Simulation summary

* monoclinic magnesium sesquicarbide (Mg2C3) (space group No. 12): hybrid DFT (HSE06) theoretical band gap 2.30 eV
* triclinic Ca3GeSi2O9 (space group No. 2): hybrid DFT (HSE06) volume 13.7 Å³ per atom
* rhombohedral YZn8Ti7F48 (space group No. 148): r2SCAN0 (remark: the magnetic order is undecided) net magnetic moment 0.02 μB per atom
* monoclinic magnesium chromate (MgCrO4) (space group No. 12): DFT (r2SCAN) (remark: without LO-TO splitting) highest zone-center phonon frequency 1029 cm⁻¹